{"formula": "zinc-blende InP", "case": "interstitial H (H(i)) diffusion, singly positive", "xc": "RPA+ on HSE06's orbitals", "migration energy for three-dimensional diffusion [eV]": 1.01}
{"formula": "bixbyite In2O3", "case": "interstitial Mo (Mo(i)) diffusion, net charge +6", "xc": "RPA+ on r2SCAN's orbitals", "remark": "r2SCAN's barrier changed by -0.56 eV from the smaller supercell to the larger, so it may not be converged in the cell's size; In r2SCAN another form that isn't compact lies up to 0.7 eV below the one that the barrier counts from; The lowest form's or the saddle's largest moves, in the smaller cell and then in HSE06, add up to over 0.8 Å, so HSE06's value is less sure; this method missed its lab check", "migration energy for three-dimensional diffusion [eV]": 2.34}
{"formula": "wolframite-type NiMoO4", "sg": "P2/c", "case": "O migration by the vacancy mechanism, charge: -2, path: the easiest", "xc": "HSE06 on a learned potential's paths", "activation barrier for hopping [eV]": 1.05}
{"formula": "ordered zinc-blende Si0.5Ge0.5", "case": "interstitial Mg (Mg(i)) diffusion, doubly positive", "xc": "RPA+ on r2SCAN's orbitals", "migration energy for three-dimensional diffusion [eV]": 0.92}
{"formula": "ordered ferroelectric Hf0.5Zr0.5O2", "sg": "Pc", "case": "interstitial As (As(i)) diffusion, singly negative", "xc": "HSE06", "migration energy barrier along the [0 0 1] direction [eV]": 0.64}
{"formula": "rhombohedral Sb2Te3", "sg": "R-3m", "case": "Te migration by the vacancy mechanism, charge: -2, path: the easiest", "xc": "HSE06 on a learned potential's paths", "activation barrier for hopping [eV]": 0.59}
{"formula": "rhombohedral YOF", "sg": "R-3m", "case": "interstitial C (C(i)) diffusion, net charge +4", "xc": "r²SCAN", "remark": "In r2SCAN a form with the displaced host atom further from the guest, or the host further rearranged, lies up to 0.2 eV below the lowest compact form; In r2SCAN the search met a form with two or more host atoms on other elements' sites, 1.8 eV under the path's top", "migration energy barrier Em parallel to the (0 0 1) plane [eV]": 1.39}
{"formula": "ZnSe", "sg": "F-43m", "case": "P migration by the interstitial mechanism, zinc-blende, charge +1", "xc": "HSE06", "migration barrier in all three dimensions [eV]": 0.83}